formula, symmetry, case, method, remark, isotropic ¹H HFCC a_iso [MHz], ¹H anisotropic hyperfine constant b (A∥ = a + 2b) [MHz], net unpaired spin inside the atomic Voronoi polyhedron [electrons]
zinc-blende gallium monoarsenide, -, "As–H defect pair (As_Ga–H_i), charge 0, spin 1/2, about C3v symmetry, nucleus: H with 1 As at 1.56 Å, part of the defect, 2.83 Å from the atom with the most spin", r2SCAN on HSE06 geometries, this charge is never the stable one, -6.84, 0.75, 0.004
sapphire (aluminum(III) oxide), -, "Ga–H defect pair (Ga_Al–H_i), charge 0, spin 1/2, about C3 symmetry, nucleus: H with 1 Ga at 1.86 Å, 1 Al at 1.96 Å and 6 O at 2.02 to 2.07 Å, part of the defect and with the most spin", DD-PBE0 on HSE06 geometries, this charge is never the stable one, 1404, 8.10, 0.649
ferroelectric orthorhombic hafnium(IV) oxide, -, "Ti–H defect pair (Ti_Hf–H_i), charge +2, spin 1/2, about C1 symmetry, nucleus: H with 1 O at 0.97 Å, 1 Ti at 2.33 Å and 1 Hf at 2.48 Å, part of the defect, 3.38 Å from the atom with the most spin", hybrid DFT (HSE06), the electron may be partly the host's own, -0.13, 1.69, 0.000
diamond-cubic germanium, -, "Sn–H defect pair (Sn_Ge–H_i), at the measured lattice, charge 0, spin 1/2, about C3v symmetry, nucleus: H with 1 Ge at 1.64 Å, part of the defect, 4.48 Å from the atom with the most spin", DD-PBE0 on HSE06 geometries, this charge is never the stable one; sensitive to the k-mesh, 267, -0.14, 0.135
HfZrO4 (hafnium zirconate), #7, "Sc–H defect pair (Sc_Hf–H_i), polar orthorhombic phase, Hf and Zr in alternate (001) planes, charge -1, spin 1/2, about C1 symmetry, nucleus: H with 1 O at 1.00 Å, 1 Sc at 2.36 Å and 1 Hf at 2.42 Å, part of the defect, 2.6 Å from the atom with the most spin", PBEsol on HSE06 geometries, this charge is never the stable one, 17.3, 13.6, 0.171